First-principles data

Ba4HfO6 (R-3c), lanthanum substitutional on barium (6-fold site), 1 in 16 by DD-RSH-CAM -> maximum site-projected spin moment 0.076 μB
MnB2TiO6 (R-3) by r²SCAN+rVV10 -> maximum site-projected spin moment 4.446 μB
CuF3 (P6322), neutral oxygen interstitial defect, 24-atom cell by r²SCAN+D3(BJ)-ATM -> maximum site-projected spin moment 1.130 μB
CuRuBr6 (C2/m) by HSE06+D3(BJ) -> maximum site-projected spin moment 1.433 μB